Computed values

hexagonal CaGa3Pd2 [P6/mmm, no. 191] was studied in r²SCAN, where its states at the Fermi level equals 0.34 per eV per atom.
Within r2SCAN+rVV10, rhombohedral AmFrPo2 [R-3m, no. 166] is found to have a mean Bader charge (Fr) of 0.73 e, a mean Bader charge (Am) of 1.42 e and a mean Bader charge (Po) of -1.08 e.
MgTe [P63/mmc] was studied in r2SCAN+rVV10, where its bulk over shear modulus equals 1.75, its longitudinal sound speed equals 4.34 km/s, its transverse sound speed equals 2.47 km/s, its mean sound speed equals 2.75 km/s, its Debye temperature equals 276 K and its minimum lattice thermal conductivity equals 0.59 W/(m K).
Within r²SCAN, rhombohedral As2Cu3KLi2 [R-3m, no. 166] is found to have a volume of 19.8 Å³/atom.